DFT results

Task: estimate the PBEsol ΔSCF on r²SCAN+rVV10 geometries result for a surface O atom (bonded to 2 Hf, and to Mo of the adsorbate; 0.3 Å below the adsorbate-free surface's top heavy atom) beside intact adsorbed MoO2Cl2 on hydroxylated (001) face of monoclinic-phase HfO2 bearing 7.6 bridging OH groups per square nanometer (adsorption density 0.95 nm⁻²) (remark: its lab check passed, but had no case like this).
Answer: BE(O 1s) relative to E_vac of the surface prior to adsorption (single-line experimental calibration) 536.06 eV and binding energy offset of the oxygen 1s photoemission peak from the substrate's own peak 0.66 eV

Q: What does r²SCAN ΔSCF on r²SCAN+rVV10 geometries give for a surface O atom (bonded to Si, and to Si of the adsorbate; 0.3 Å below the adsorbate-free surface's top heavy atom) beside the adsorbed product of the step O-Si(OEt)3* + O3 → O-Si(OEt)2(OCHMe-OOOH)* (earlier: Si(OEt)4 binds at O-H and loses OEt as EtOH) on silanol-terminated SiO2 (α-cristobalite, (101) face) with 4.9 single ≡Si–OH sites per nm² (adsorption density 0.61 nm⁻²) (remark: its lab check passed, but had no case like this; the product may have lower forms)?
A: The BE(O 1s) relative to E_vac of the surface prior to adsorption (single-line experimental calibration) is 538.23 eV, the binding energy offset of the oxygen 1s photoemission peak from the substrate's own peak is 0.25 eV, the initial-state O 1s chemical shift referenced to the substrate signal is 0.31 eV and the relaxation contribution to the O 1s chemical shift with respect to the substrate peak is -0.06 eV.

Task: estimate the PBEsol ΔSCF on r²SCAN+rVV10 geometries result for a surface O atom (bonded to H and 2 Al, and to Zr of the adsorbate; donating an H bond to O; 0.1 Å above the adsorbate-free surface's top heavy atom) beside the adsorbed product of the step O-H* + Zr(NEtMe)4 → O-Zr(NEtMe)3* + HNEtMe on hydroxylated (0001) surface of α-Al2O3 with a bridging OH density of 15.3 nm⁻² (adsorption density 0.73 nm⁻²) (remark: its lab check passed, but had no case like this; the product may have lower forms).
Answer: BE(O 1s) relative to E_vac of the surface prior to adsorption (single-line experimental calibration) 535.87 eV and binding energy offset of the oxygen 1s photoemission peak from the substrate's own peak 1.53 eV